Calculated properties

quartz (SiO2) (P3221), F_i-P_Si complex, charge +1, spin 1/2, about C1 symmetry, nucleus: Si with 4 O at 1.59 to 1.68 Å, 1.68 Å from the atom with the most spin by r2SCAN on HSE06 geometries (remark: HSE06, which gave the structure, may spread the hole too far; the isotropic part lacks core polarization) -> isotropic ²⁹Si hyperfine coupling a 25.1 MHz, axial ²⁹Si hyperfine coupling b (A∥ = a + 2b) -0.83 MHz